First-principles data

[DFT (r2SCAN)] Y4GaSn (C2/c): DOS at the Fermi level (SOC included) = 0.57 per eV per atom